First-principles data

| Compound | Space group | Case | Method | Remark | Maximum local spin moment [Bohr magnetons] | Elastic strain energy [meV/atom] | Mean in-plane stress (negative in compression) [GPa] |
|---|---|---|---|---|---|---|---|
| MgNiO$_{2}$ | C2/m, No. 12 | under biaxial strain of +0.75% in the (001) plane | DFT-PBE | doubtful | 1.451 | 1.072 | 2.437 |